First-principles data

MoCl5 adsorbed on fluorine-functionalized amorphous HfO<sub>2</sub> at a coverage of 6.7 F/nm² (1.19 nm² surface unit cell) was studied in HSE06-D3(BJ)//r²SCAN+rVV10 (remark: not checked against measurements; one patch of a glass that a learned potential made; the slab has a lower form), where its adsorption energy for molecular (undissociated) adsorption, negative if favorable equals -1.88 eV.